First-principles data

baddeleyite-type hafnium(IV) oxide, point defect Se_{O}, O site, CN = 4 (Hf), d_avg = 2.20 Å, M = 1 μB (q = +5), 0 μB (q = +4) by HSE06 (remark: it has rearranged away from the named sites; one charge is never the lowest (negative U); an unsure charge correction; such energies were too low in their lab check) -> vertical PL energy, conduction band electron captured by the defect at q = +5 4.72 eV